{"formula": "monoclinic C6H12N2Te4Sn", "sg": "No. 15", "xc": "rVV10", "remark": "without LO-TO splitting", "highest Γ-point phonon frequency [1/cm]": 3048}